In_Hf defect near the interface between amorphous HfO2 and the amorphous InGa3Zn2O8 beneath it, d = 1.5 Å from interface 1 into a-HfO2, local coordination 5 × O
functional: HISS
remark: one site in one model; the same calculation in HSE06 missed its lab check
trap energy ET − EV for the 0/-1 transition, with respect to the a-InGa3Zn2O8 valence band: 1.11 eV